Computed values

ωB97M-V//r2SCAN+rVV10 predicts that the reaction CH3S* + H* → MeSH at a full inhibitor layer of methanethiol (bound by MeSH + OH* → CH3S* + H2O; 3.3 per nm²) on a-HfO₂ (6.7 OH/nm²) (cell footprint 1.19 nm²) (remark: r2SCAN+rVV10 missed its lab check on layers' densities and losses; one patch of a glass that a learned potential made) has a reaction energy ΔE, products in the adsorbed state of 0.90 eV, a ΔEr (gaseous product desorbed) of 2.27 eV and an E_des of the gaseous product of 1.37 eV.

DLPNO-CCSD(T)/CBS//B3LYP-D4 plus ωB97M-V/SMD solvation with no outer waters gives the aqueous equilibrium [Pt(H2O)4]²⁺ + C2H7NO ⇌ [Pt(C2H7NO)(H2O)2]²⁺ + 2 H2O (ligand, in any protonation state: ethanolamine) (remark: the same calculation in ωB97M-V/SMD missed its lab check; the method's mean absolute error on like measurements is 9.5 log units) a lg K for complex formation at 25 °C of 20.7.

transition-state theory with Eckart tunneling on PW6B95-D3(BJ)//ωB97X-D3(BJ) gives the gas-phase reaction Al(CH3CH(CH3)O)(CH3)2 + SiH(OSiH3)3 → Al(Si(OSiH3)3)(CH3CH(CH3)O)(CH3) + CH4 (second reactant: a molecular model of a hydride; surface modeled: silica) (remark: not checked against measurements; another of the model's groups binds in the highest saddle, which may lie too low) a log10 of the bimolecular rate constant in cm³/(molecule·s) at 100 °C (high-pressure limit) of -34.8, a log10 of the bimolecular rate constant in cm³/(molecule·s) at 200 °C (high-pressure limit) of -31.0, a log10 of the bimolecular rate constant in cm³/(molecule·s) at 300 °C (high-pressure limit) of -28.5 and a log10 of the bimolecular rate constant in cm³/(molecule·s) at 400 °C (high-pressure limit) of -26.7.

DFT (r2SCAN) gives an O atom (bonded to 1 In, 1 Ga and 1 Zn; 3.53 Å from the defect) at an O vacancy (charge 0; the missing O was bonded to 1 In, 2 Ga and 1 Zn; nearest metals In at 1.6 Å, Zn at 2.0 Å, Ga at 2.3 Å, Ga at 2.5 Å and Ga at 2.8 Å) in amorphous InGaZnO₄ (a-InGaZnO₄) (remark: not checked against measurements; a learned potential made the glass; with the core hole its sign may differ) an initial-state chemical shift of the O 1s binding energy from its mean in the defect-free film of -0.26 eV and an initial-state chemical shift of the O 1s XPS binding energy from the same atom's defect-free value of -0.06 eV.

r2SCAN on r2SCAN+rVV10 geometries predicts that a surface F atom (bonded to 2 Al; 1.5 Å below the adsorbate-free surface's top heavy atom) beside reacted NF3 (split into NO (with O from the slab, with no bond to the surface) and 3 × F (on Al)) on am-Al₂O₃ with a surface F concentration of 7.2 at./nm² (0.90 nm⁻² coverage) (remark: one small patch, and a learned potential made the glass; the surface is metastable, as it has a lower form; other products may be lower) has a ground-state partial charge on F from Bader analysis of -0.88 e and a F Bader charge (core-hole state, incl. hole charge) of -0.05 e.

rev-vdW-DF2 predicts that CH₃O* dissociation to CH₃* + O* at the (111) surface of rhodium (remark: this method missed its lab check) has a transition-state energy relative to the adsorbed reactant of 1.33 eV.

r2SCAN ΔSCF on HSE06 geometries predicts that a Si atom (bonded to 3 O at 1.61 to 1.65 Å and 1 Si at 2.56 Å; 1.3 Å from the defect's centre; 1.5 Å into the amorphous SiO2 from the interface) at an O vacancy (charge 0; 0.2 Å into the amorphous SiO2 from the interface) in a stack of SiO2 on Si(001) (model 2) (remark: atoms' shifts narrowly missed their lab check; one small model of the interface; the frozen core made Si's shifts 12% too large in test molecules; includes this model's interface dipole) has a Si 2p CLS vs. the average BE inside defect-free Si of 2.98 eV.

hybrid DFT (HSE06) gives a C substitutional on O next to a H interstitial defect in HfZrO₄ (space group Pc) (polar orthorhombic phase, Hf and Zr in alternate (001) planes, charge 0, spin 1/2, on the O site with 2 Hf and 1 Zr at a mean 2.11 Å, about C1 symmetry, nucleus: H with 1 C at 1.10 Å, 1 Zr at 2.43 Å and 2 Hf at 2.48 to 2.54 Å, part of the defect, 1.1 Å from the atom with the most spin) (remark: this charge is never the stable one) a ¹H principal hyperfine coupling constant (smallest in magnitude) of 11.4 MHz, a ¹H A-tensor principal component of second-largest magnitude of -19.6 MHz and a ¹H HFC Azz (principal value of largest magnitude) of -51.6 MHz.

DFT (r2SCAN) gives a vacancy of O next to interstitial H in alpha-quartz SiO2 (space group P3221) (charge -1) (remark: such values missed their lab check) an initial-state O 1s core-level binding energy shift relative to the pristine crystal for an atom 2.2 Å from the defect center of -1.66 eV, an initial-state O 1s core-level binding energy shift relative to the pristine crystal for an atom 2.3 Å from the defect center of -1.62 eV, an initial-state O 1s core-level binding-energy shift relative to the perfect crystal (single atom 2.7 Å from the defect center, lower value of the 2 inequivalent sites at that distance) of -2.06 eV, an initial-state O 1s core-level binding energy shift relative to the pristine crystal for an atom 2.7 Å from the defect center (higher value of 2 inequivalent site types at that distance) of -1.04 eV, an initial-state O 1s core-level binding energy shift relative to the pristine crystal for an atom 3.0 Å from the defect center of -0.97 eV and an initial-state O 1s core-level binding-energy shift relative to the perfect crystal, averaged over 2 atoms 3.1 Å from the defect center of -0.70 eV.

r2SCAN+rVV10 gives a shorted capacitor of tetragonal (P4mm) BaTiO3 (001) between Co-ended CoAl(001) electrodes (17 cation planes thick, ending in BaO, CsCl-type CoAl strained to fit the film, abrupt single-domain model) (remark: not checked against measurements) an out-of-plane strain εzz in the middle of the film (vs. bulk at the same in-plane lattice constants) of -0.7 % and a bulk-averaged out-of-plane polar cation–anion offset Δz_bulk of 0.14 Å.

DFT (r2SCAN) gives a Hf substitutional on Mg in MgO (space group Fm-3m) (charge state +2) a distance of the hafnium atom from its nominal lattice position of 0.00 Å.

LAK + Boltzmann transport with a constant relaxation time predicts that CsRh₂As₂ (space group I4/mmm) (r²SCAN geometry) (remark: the same calculation in r2SCAN missed its lab check on Hall coefficients for a constant mean free path; so anisotropic that a polycrystal's value can lie far from the mean) has a low-field ordinary Hall constant at 295 K for a field applied along the a direction (positive if hole-like) of -4.41 ×10⁻¹⁰ m³/C, an ordinary part of the weak-field Hall coefficient at 295 K for H//c (RH < 0 if electron-like) of -6.34 ×10⁻¹⁰ m³/C and a directionally averaged low-field Hall coefficient R0 at T = 295 K of -5.05 ×10⁻¹⁰ m³/C.

DFT (r2SCAN) predicts that the V_O+H complex in a-GaZnO with Ga:Zn = 1:1 (remark: a learned potential made the glass; not checked against measurements; the RPA puts such levels lower in energy; some of its traps are shallow in r2SCAN, and may ionise in a larger cell) has a σ[ε(+1/-1)], site-to-site of 0.26 eV and a site-to-site variation (standard deviation) of the +1/-1 level, after any energetically favourable hop at each charge of 0.26 eV.

DFT (PBEsol) predicts that rock salt Ga0.75Sc0.25N with Y on 8.33% of the cation sites (stress-free, one quasi-random Ga32Sc12Y4N48 cell) (remark: the same calculation in r2SCAN+rVV10 missed its lab check) has an E − Ewz of 363.9 meV per formula unit.

optB88-vdW//rev-vdW-DF2 predicts that orthorhombic Ta₃N₅ (remark: not checked against measurements) has a formation free energy at 200 °C including harmonic vibrational contributions, with solid Ta and N₂ gas at 1 bar as reference states of -0.958 eV per atom, a formation free energy at 300 °C including harmonic vibrational contributions, with solid Ta and N₂ gas at 1 bar as reference states of -0.901 eV per atom and a formation free energy at 400 °C including harmonic vibrational contributions, with solid Ta and N₂ gas at 1 bar as reference states of -0.845 eV per atom.

rev-vdW-DF2 gives the reaction Al(C2H5)3* → Al(C2H5)2* + C2H5* on Al/Co-terminated CoAl(110) (remark: this method missed its lab check; no saddle, as the path falls straight to the products; the top lies below the separated reactants or products) a barrier along the proposed path, relative to the adsorbed reactant of -0.06 eV and an apparent barrier along the proposed path, referenced to the gas-phase reactant of -1.75 eV.